Simulation summary

We ran MACE-MPA-0 (machine-learned potential) on Zr replacing Ti in TiSiC2 (space group R3m) (1 in every 16, with -1% equibiaxial strain parallel to (0001) in the ordered crystal's frame) and found that its energy of substitution is 0.55 eV. We ran rSCAN on Pb replacing Al in LiAlS2 (space group R3m) (1 in every 7 substituted) (remark: doubtful: it includes the strain energy of another functional's geometry) and found that its energy of substitution is 2.49 eV. When P replacing C (site 2 of 4) in NbSi3C4 (space group P3m1) (1 in every 16 substituted) is calculated with LAK (remark: doubtful: it includes the strain energy of another functional's geometry), the energy of substitution is 0.95 eV. We ran PBE on As substituting for Se in Cd2SeTe (space group P-4m2) (1 in 8) and found that its energy of substitution is 1.78 eV. We ran PBEsol on B replacing Ge (site 1 of 2) in ordered GeS0.5Te0.5 (space group Cm) (1 in every 18 substituted) and found that its energy of substitution is 2.02 eV. We ran PBE+D3(BJ) on Ga replacing Sn (next to 1 Ge and 3 Si) in ordered Sn0.5Ge0.25Si0.25 (space group R3m) (1 in every 14 substituted) (remark: doubtful: it includes the strain energy of another functional's geometry) and found that its energy of substitution is -0.02 eV. We ran RPBE on O replacing C in Ti2C (space group I4_1/amd) (1 in every 8 substituted) (remark: doubtful: it includes the strain energy of another functional's geometry) and found that its energy of substitution is -2.89 eV. We ran PBE on Mo replacing Ta (site 2 of 3) in ordered Ta0.75Nb0.25N (space group Pmm2) (1 in every 12 substituted) and found that its energy of substitution is 1.49 eV. When Sb replacing Nb in Cu3NbSe4 (space group P-42m) (1 in every 4, with -3% equibiaxial strain parallel to (001) in the ordered crystal's frame) is calculated with LDA (remark: doubtful: it includes the strain energy of another functional's geometry), the energy of substitution is 4.35 eV. When C substituting for N (next to 3 Mo and 3 W) in WMo3N4 (space group P-3m1) (1 in 16) is calculated with LAK (remark: doubtful: it includes the strain energy of another functional's geometry), the energy of substitution is 0.15 eV. We ran PBE on Co replacing Cu in pyrite-type CuS2 (1 in every 8 substituted) and found that its energy of substitution is -0.87 eV. When Ta substituting for Zr in C15 ZrMo2 (space group Fd-3m) (1 in 8) is calculated with r2SCAN, the energy of substitution is 0.50 eV. We ran BLYP on Y replacing Ba in Ba3N (space group P6_3/mcm) (1 in every 18 substituted) and found that its energy of substitution is -0.54 eV. We ran PBE on P replacing Si (next to 1 Si and 3 Sn) in SnSi2 (space group P-3m1) (1 in every 16 substituted) (remark: doubtful) and found that its energy of substitution is -0.09 eV. We ran SevenNet-0 (machine-learned potential) on N replacing O (2-fold site) in Au2O3 (space group Fdd2) (1 in every 18 substituted) and found that its energy of substitution is 3.27 eV. We ran MACE-MPA-0 (machine-learned potential) on Hf replacing Ti in TiMo (space group Pm-3m) (1 in every 16 substituted) and found that its energy of substitution is 0.28 eV. We ran PBEsol on Cl replacing S in CoSbS (space group P2_13) (1 in every 8 substituted) and found that its energy of substitution is 1.02 eV. When N replacing S (next to 2 Zn) in ordered Mg0.5CdZn0.5SO (space group Amm2) (1 in every 8 substituted) is calculated with PET-OMat-S (machine-learned potential), the energy of substitution is 3.21 eV. We ran PBE on P replacing Si (site 1 of 5) in CSi9 (space group I-4m2) (1 in every 45 substituted) and found that its energy of substitution is -0.03 eV. When Co replacing Ni in pyrite-type NiS2 (space group Pa-3) (1 in every 8 substituted) is calculated with PBE (remark: doubtful: it includes the strain energy of another functional's geometry), the energy of substitution is -0.16 eV. We ran PBE+D3(BJ) on Br replacing Se in TiSSe (space group P-6m2) (1 in every 8 substituted) and found that its energy of substitution is -0.80 eV. When Sb replacing Pb in ordered PbHf0.5Ti0.5O3 (space group P4mm) (1 in every 8 substituted) is calculated with PET-OMat-S+D3(BJ) (machine-learned potential), the energy of substitution is 0.78 eV. We ran MACE-MPA-0 (machine-learned potential) on P replacing B in Nb3B2 (space group P4/mbm) (1 in every 12 substituted) and found that its energy of substitution is -0.38 eV. When Cl substituting for S (next to 1 Hg and 3 Zn) in HgZnS2 (space group P63mc) (1 in 16) is calculated with PET-OMAD-S (machine-learned potential), the energy of substitution is 0.08 eV. We ran PBEsol on B replacing C (site 1 of 4) in ordered Ge0.25Si0.75C (space group P3m1) (1 in every 16 substituted) and found that its energy of substitution is 1.91 eV. When Sn replacing As (site 2 of 3) in ordered In0.5Al0.5P0.5As0.5 (space group Pm) (1 in every 6 substituted) is calculated with PBE, the energy of substitution is 1.86 eV. We ran SevenNet-0 (machine-learned potential) on Au replacing Mg in spinel MgRh2O4 (1 in every 8 substituted) and found that its energy of substitution is 5.71 eV. We ran PBE on Zr substituting for Ti in rhombohedral BaTiO3 (space group R3m) (under +1% of biaxial strain in the (0001) plane, 1 in 7) (remark: doubtful: it includes the strain energy of another functional's geometry) and found that its energy of substitution is -0.62 eV. When F substituting for O (site 1 of 2) in SnSiO4 (space group C2221) (1 in 16) is calculated with r2SCAN (remark: doubtful: it includes the strain energy of another functional's geometry), the energy of substitution is 0.06 eV. We ran optB88-vdW on Bi replacing Te (next to 3 Pt) in HfPtSe2Te2 (space group P3m1) (1 in every 8 substituted) (remark: doubtful: it includes the strain energy of another functional's geometry) and found that its energy of substitution is 0.72 eV. We ran r2SCAN+D3(BJ)-ATM on Si replacing B in BSb (space group F-43m) (1 in every 16 substituted) and found that its energy of substitution is 1.43 eV. When Se replacing As (next to 1 B) in Al2BAs3 (space group P3m1) (1 in every 12 substituted) is calculated with LDA (remark: doubtful: it includes the strain energy of another functional's geometry), the energy of substitution is 0.31 eV.